DFT results

Cu7Ni2 (P-31m), neutral Cu vacancy (V(Cu)) (next to 10 Cu and 2 Ni), Ni-rich limit, 27-atom supercell by DFT-LDA (remark: doubtful: it includes the strain energy of another functional's geometry) → formation energy 1.51 eV
MnS2 (Pm), neutral S vacancy (site 4 of 4), 24-atom cell, Mn-rich by rVV10 → formation energy 0.22 eV
CoZrMg (Cmcm), neutral Mg antisite on the Co site (Mg(Co)), pure-element reservoirs, 36-atom supercell by r²SCAN (remark: doubtful: it includes the strain energy of another functional's geometry) → formation energy 1.58 eV
AgAuCa2 (Fm-3m), neutral Au vacancy (V(Au)), pure-element reservoirs, 32-atom supercell by HSE (remark: doubtful: it includes the strain energy of another functional's geometry) → formation energy 1.71 eV
Au5AgGa (P4/mmm), neutral Ag vacancy, 28-atom cell, from the pure elements by r²SCAN → formation energy 0.62 eV
ZnZr2ScN (P4/mmm), neutral Zr vacancy (V(Zr)), pure-element reservoirs, 30-atom supercell by r²SCAN → formation energy 2.11 eV
AuInSb (F-43m), neutral In-on-Au antisite, 48-atom cell, from the pure elements by r²SCAN → formation energy 0.65 eV
Ta4NbMo3 (Pmmm), neutral Nb vacancy, 32-atom cell, from the pure elements by DFT-LDA (remark: doubtful: it includes the strain energy of another functional's geometry) → formation energy 3.70 eV
Zr2HfSc (P4/mmm), neutral Sc antisite on the Hf site (Sc(Hf)), pure-element reservoirs, 32-atom supercell by HSE (remark: doubtful: it includes the strain energy of another functional's geometry) → formation energy -0.20 eV
CuPd3O6 (Cmmm), neutral interstitial Cu (Cu(i)), pure-element reservoirs, 30-atom supercell by r²SCAN (remark: doubtful) → formation energy 0.56 eV
Ag3PtF7 (Cm), neutral Pt-on-Ag antisite (8-fold site), 33-atom cell, from the pure elements by HSE (remark: doubtful: it includes the strain energy of another functional's geometry) → formation energy 2.89 eV
PdPtLa2P2 (P-6m2), neutral La vacancy (V(La)), pure-element reservoirs, 24-atom supercell by PET-OMAD-S (machine-learned potential) → formation energy 4.76 eV
AlGaSc2N4 (C2/m), neutral N vacancy (V(N)) (next to 2 Al, 1 Ga and 3 Sc), pure-element reservoirs, 32-atom supercell by MACE-MPA-0+D3(BJ) (machine-learned potential) → formation energy 3.99 eV
Al2BAs3 (I-4m2), neutral B vacancy (V(B)), pure-element reservoirs, 30-atom supercell by LAK (remark: doubtful: it includes the strain energy of another functional's geometry) → formation energy 1.74 eV
Zr4SiC2 (P21/m), neutral interstitial C (C(i)), pure-element reservoirs, 28-atom supercell by SOGGA (remark: doubtful: it includes the strain energy of another functional's geometry) → formation energy 0.29 eV
AlIn2P2As (P3m1), neutral Al antisite on the In site (Al(In)) (site 3 of 4), pure-element reservoirs, 48-atom supercell by PET-OMat-S+D3(BJ) (machine-learned potential) → formation energy -0.73 eV